Computed values

With RPBE on r²SCAN geometries, we obtain for substitutional W on the Zr site in amorphous Ru50Zr50 (averaged over sites) (remark: the same calculation in r2SCAN missed its lab check; a learned potential made the glass; only 1 site gave a value; sites were chosen for an easy hop of the host's atom) a relative activation energy for vacancy hopping vs Zr (barrier difference less binding) of 0.48 eV.